Computed values

Compound	System	Method	Remark	IR band intensity per simulation cell (electric field along the surface normal) [km/mol]
(110)-oriented silicon with hydrogen surface termination outside the reaction site	band of the Si-Cl stretch of Cl bonded to Si (one mode per cell) at the reacting site after the step SiH2Cl2(g) → SiH2Cl* + Cl* (at two bonded surface atoms (bare Ge and bare Ge)), computational cell 1.3 nm² in area	r2SCAN+rVV10	not checked against measurements; this method's intensities are noisy on Si and Ge, and weak ones by twofold or more; the product may have lower forms	27
α-cristobalite SiO2(101) with 4.9 single silanols per nm²	band of the O-H stretch of weakly hydrogen-bonded OH bonded to Si (one mode per cell) at the reacting site before the step O-H* + Si(nPr)Cl3 → O-SiCl3* + C3H8, 1.6 nm² cell	PBEsol	not checked against measurements	15